Simulation summary

With PBEsol+SOC, we obtain for cubic HNTi in F4̄3m, #216 (at the lattice parameters of ZrNH) a calculated band-gap energy of 0.36 eV.